formula; space group; system; method; result
RuCoP2(001) surface; No. 11; film thickness 11.5 Å; r²SCAN+rVV10; electron work function 5.32 eV
AlGaAsSb(010) surface; No. 25; film thickness 14.6 Å; GGA-PBEsol; surface energy γ 0.64 J m⁻²